crystal	space group	system	theory	remark	result
hexagonal CsVCl3	P63/mmc	(11-20) surface, 14.4 Å film	hybrid DFT (HSE06)	not the ground state	E_vac − E_VBM 4.67 eV
Ge2SSe	P3m1	Sb substituting for S (site 1 of 3), 1 in 12	PET-MAD-S 1.6 (machine-learned potential)	doubtful: it relaxed to a cell whose proportions differ from the given one's by over 8%	energy of substitution 1.11 eV
Pt3Ge2	Cmcm	Zr substituting for Pt (10-fold site), 1 in 18	DFT (r2SCAN)	-	energy of substitution -0.82 eV
YCoGa5	P4/mmm	Fe-on-Co substitution (FeCo), 1 in 4	DFT (r2SCAN)	-	lattice parameter along the a axis 4.183 Å; cell parameter along the c axis 6.774 Å; average distance from the dopant site to its 8 nearest neighbors 2.438 Å; atomic volume change ΔΩ/Ω0 0.223 %